DFT results

crystal, symmetry, method, result
C₂₄H₃₂Cl₂N₈O₂Pt, P1̄, r²SCAN+rVV10, me* at 15° from b 2.0 m0; conduction-band effective mass at 20° from [111] 4.3 m0; effective mass of electrons in the [101̄] direction 14 m0
MnCr₂IrO₈, Cmmm, HSE06, computed bandgap Eg for a single spin orientation 3.03 eV
Ce₂Mn₂C₃, C2/m, r2SCAN, cerium 5d occupation number per atom 2.3; cerium 4f occupation number per atom 1.0; band center ε_4f − EF of occupied Ce states -0.85 eV; manganese 3d occupation number per atom 5.7; band center ε_3d − EF of occupied Mn states -2.75 eV; carbon 2p occupation number per atom 3.1
Rb₂AsO₃F, Pnma, HSE06, computed E_gap 5.5 eV
Li₃CeY₂Te₆, C2/m, r²SCAN+rVV10, Bader partial charge averaged over Li sites 0.91 e; Bader partial charge averaged over Ce sites 1.69 e; Bader partial charge averaged over Y sites 1.87 e; Bader partial charge averaged over Te sites -1.36 e
Sr₂N₂Br, C2/c, r²SCAN shifted to the HSE06 gap, refractive index in the long-wavelength limit 2.72; ε∞ 7.40; Δn (long-wavelength limit) 1.269; birefringence (λ = 589 nm) 0.336; threshold energy for direct absorption of 1 per micrometer 1.18 eV; computed absorption onset energy minus bandgap 0.18 eV
CsRbNa₂Br₄, P2/m, r²SCAN+rVV10, m*_DOS (electrons) 0.36 m0; CB effective density of states at 300 K 5.5e+18 cm^-3; gap to the next-higher conduction band 0.86 eV; mh* 2.9 m0; valence-band density-of-states effective mass 3.6 m0; effective density of states in the valence band at 300 K 1.7e+20 cm^-3
TlMnGeSe3, P21/m, r²SCAN+rVV10, density of states at the Fermi level with spin-orbit coupling 0.33 per eV per atom
AuZn₂, Pnma, r2SCAN, wavelength of the dip in R(λ) 540 nm; reflectance at the dip 58 %
ZrAl, P4/mmm, r2SCAN, g(EF) 0.68 per eV per atom
ScMgNi2, Fm-3m, r2SCAN, scandium 3d occupation number per atom 2.1; band center ε_3d − EF of occupied Sc states -2.19 eV; nickel 3d occupation number per atom 9.0; band center ε_3d − EF of occupied Ni states -1.87 eV
Hf₄SnC₃, P6₃/mmc, HSE06, computed E_gap 0.0 eV
SrCaCuO₃, Imm2, HSE06, max abs(m) in Cu atomic spheres 0.64 μ_B
PdTiO₄, Cmmm, HSE06, computed E_gap 1.3 eV
Ni₂FeSe₃, P2₁/m, r²SCAN+rVV10, formation energy from the elements -0.3 eV per atom
Ag₂Cr₂SiS₆, C2/m, r2SCAN, normalized first moment of the occupied S 3p projected density of states about the VBM -3.01 eV
LiCe₂Ir₄Si₃, P4̄m2, r2SCAN, silicon 3p occupation number per atom 2.8; band center ε_3p − EF of occupied Si states -4.02 eV
Pd2VAl, P4/mmm, r2SCAN, Néel temperature 542 K; MFA critical temperature Tc 798 K; TCW -950 K; magnon bandwidth W 216 meV; max. magnon speed 73 km s⁻¹; slowest magnon speed 58 km s⁻¹
Li₂GdHoF₈, I4̄, r2SCAN, atomic volume 12 Å³ per atom
CoNi2Ga6, P-3m1, r2SCAN, logarithmic derivative of the magnetic moment with respect to volume 14.2; bulk modulus B 122 GPa
NbCr₂, P6₃/mmc, r2SCAN, Vzz at the Nb nucleus 0.92 ×10²¹ V/m²; asymmetry parameter η of the Nb EFG tensor 0.36; abs(CQ) for Nb 7.09 MHz; maximum niobium nuclear quadrupole resonance (NQR) frequency 1.17 MHz
La₂Pd₄CuZn₃, P4̄m2, r2SCAN, B0 102 GPa
Pb2RuCl8, C2/m, r²SCAN+rVV10, valence-band density-of-states effective mass 3.8 m0; effective density of states in the valence band at 300 K 1.8e+20 cm^-3; ΔE to next VB (same spin) 0.35 eV
RbBa₂OsO₆, P2₁/c, r2SCAN, net spin moment 0.1 Bohr magnetons per atom